NiFe [R3m], Pt substituting for Ni (site 3 of 4), 25% Pt
functional: AM05
N(E) within ~0.4 eV of E_F: 1.081 states/eV per atom
spin polarization near the Fermi level: -55.95 %
net spin magnetic moment per cell: 12.96 Bohr magnetons
maximum site-projected spin moment: 2.730 Bohr magnetons

orthorhombic Ca2Au4AgAl3 [C222], Cu incorporated on the Au sublattice (site 2 of 3), 1 out of 12
functional: HSE06
N(E) within ~0.4 eV of E_F: 0.344 states/eV per atom

Sc8Cd3Ag [C2/m]
functional: LDA
N(E) within ~0.4 eV of E_F: 1.435 states/eV per atom

trigonal Hf5TiC3N3 [P3m1], O incorporated on the C sublattice (site 1 of 3), 1 out of 9
functional: optPBE-vdW
N(E) within ~0.4 eV of E_F: 0.275 states/eV per atom

tetragonal Ba2AgZn3Sn4 [P-4m2], neutral Sn-on-Zn antisite (4-fold site), 30-atom supercell
functional: r2SCAN
N(E) within ~0.4 eV of E_F: 0.302 states/eV per atom

trigonal NbW6CN6 [P3m1], As incorporated on the N sublattice (site 4 of 6), 16.7% As-doped
functional: BEEF-vdW
N(E) within ~0.4 eV of E_F: 0.420 states/eV per atom

orthorhombic LaInAl [Pnma]
functional: r2SCAN
N(E) within ~0.4 eV of E_F: 0.638 states/eV per atom

orthorhombic Sr2Au4InSn3 [C222], Pt incorporated on the Au sublattice (site 2 of 3), 1 out of 12
functional: HSE06
N(E) within ~0.4 eV of E_F: 0.364 states/eV per atom

monoclinic Ti5Co6Ni [C2/m]
functional: HSE06
N(E) within ~0.4 eV of E_F: 0.407 states/eV per atom

trigonal ScPdSi [P31m], Ta incorporated on the Sc sublattice, 1 out of 9
functional: PBEsol
N(E) within ~0.4 eV of E_F: 0.526 states/eV per atom

orthorhombic Y2ZnAl3 [Fmmm], neutral Y vacancy (next to 8 Al, 2 Y and 4 Zn), 36-atom supercell
functional: SOGGA
N(E) within ~0.4 eV of E_F: 0.508 states/eV per atom

orthorhombic Au5Ag6Zn [Immm]
functional: r²SCAN+D4
N(E) within ~0.4 eV of E_F: 0.259 states/eV per atom

tetragonal MgCoPd6 [P4/mmm]
functional: optB86b-vdW
N(E) within ~0.4 eV of E_F: 1.109 states/eV per atom
spin polarization near the Fermi level: -33.14 %
maximum site-projected spin moment: 1.981 Bohr magnetons

orthorhombic SrHgSn [Cmc21], neutral Sr vacancy, 24-atom supercell
functional: r2SCAN
N(E) within ~0.4 eV of E_F: 0.296 states/eV per atom

hexagonal Sc4ZnN3 [P63/mmc], C incorporated on the N sublattice (site 2 of 2), 5.56% C-doped
functional: PBEsol
N(E) within ~0.4 eV of E_F: 0.416 states/eV per atom

orthorhombic CoNiGe4 [Fmmm], neutral Ni vacancy, 24-atom supercell
functional: SOGGA
N(E) within ~0.4 eV of E_F: 0.421 states/eV per atom

tetragonal SrCo2Ga2 [I4/mmm], neutral Ga vacancy, 25-atom supercell
functional: HSE03
N(E) within ~0.4 eV of E_F: 0.376 states/eV per atom
spin polarization near the Fermi level: 1.86 %
net spin magnetic moment per cell: 15.22 Bohr magnetons
maximum site-projected spin moment: 1.884 Bohr magnetons

trigonal Ga3BN2P2 [P3m1], neutral Ga vacancy (site 2 of 3), 32-atom supercell
functional: r²SCAN+D4
N(E) within ~0.4 eV of E_F: 0.136 states/eV per atom

tetragonal TaZn2Ga4 [I4/mmm], Pb incorporated on the Ga sublattice, 1 out of 16
functional: r²SCAN+SOC
N(E) within ~0.4 eV of E_F: 0.362 states/eV per atom

hexagonal HfPtAl [P-62c], Zr incorporated on the Hf sublattice, 1 out of 12
functional: PBEsol
N(E) within ~0.4 eV of E_F: 0.415 states/eV per atom

orthorhombic Pd7Au3Zn2 [Fmmm], Al incorporated on the Zn sublattice, 1 out of 6
functional: LDA
N(E) within ~0.4 eV of E_F: 0.695 states/eV per atom

rhombohedral Hf5TiNbN7 [R3m], Sn incorporated on the Hf sublattice (site 4 of 5), 20% Sn-doped
functional: PBEsol
N(E) within ~0.4 eV of E_F: 0.274 states/eV per atom

C15 TiCo2 [Fd-3m], La substituting for Ti, 1 in 8
functional: r²SCAN+SOC
N(E) within ~0.4 eV of E_F: 1.298 states/eV per atom

monoclinic Hf8C4N3 [C2/m], Nb incorporated on the Hf sublattice (next to 4 C and 1 N), 1 out of 16
functional: HSE06
N(E) within ~0.4 eV of E_F: 0.189 states/eV per atom